| Compound | Case | Theory | Remark | Result |
|---|---|---|---|---|
| reaction Ru(acac)2(CO)2(g) + 2 CH3CH2OH(g) → Ru(s) + 2 CH3CHO(g) + 9/2 C2H4(g) + 3 CO2(g) | acac: acetylacetonate | rev-vdW-DF2 | this method missed its lab check, putting depositions too far uphill | electronic reaction energy 3.90 eV; reaction free energy with each gas at 1 bar (200 °C) -1.40 eV; reaction free energy with each gas at 1 bar (300 °C) -2.38 eV; reaction free energy with each gas at 1 bar (400 °C) -3.35 eV |
| a-InGaZnO4 (cooling rate 270 K/ps) | O atom (bonded to 1 Ga and 2 Zn; 3.54 Å from the defect) at an O vacancy (charge 0; the missing O was bonded to 2 In and 1 Ga; nearest metals In at 1.7 Å, In at 1.8 Å, Ga at 2.4 Å, Ga at 3.5 Å and In at 3.7 Å) | r2SCAN | not checked against measurements; a learned potential made the glass; includes a lasting rearrangement of the glass; with the core hole its sign may differ | initial-state O 1s binding-energy shift (relative to its element's mean in the defect-free film) -0.06 eV; initial-state O 1s binding-energy shift (relative to the same atom without the defect) 0.33 eV |
| the gas-phase dissociative electron attachment e⁻ + Ir(OMe)3 → Ir(OMe)2 + OCH3⁻ | - | CCSD(T)//ωB97X-D3(BJ) | not checked against measurements; a ground state's spin is unsure | thermochemical threshold energy at 0 K 1.26 eV |
| α-cristobalite SiO2(101) carrying 4.9 Q3 silanols per nm², with 0.6 OH per nm² exchanged for Cl | in-plane supercell area: 1.63 nm2 | r²SCAN+rVV10 | - | number of broken back bonds in the cell 0.0 |